With r²SCAN, we obtain for Ba4AgO (Cmcm) an elastic constant (C11) of 21.6 GPa, an elastic constant (C12) of 3.5 GPa, an elastic constant (C13) of 11.4 GPa, an elastic constant (C22) of 14.2 GPa, an elastic constant (C23) of 12.9 GPa and an elastic constant (C33) of 31.2 GPa.
Calculations on LuAuAl (P-62m) with r²SCAN yield an elastic constant (C11) of 165 GPa, an elastic constant (C12) of 70.3 GPa, an elastic constant (C13) of 95.9 GPa, an elastic constant (C33) of 142 GPa and an elastic constant (C44) of 74.5 GPa.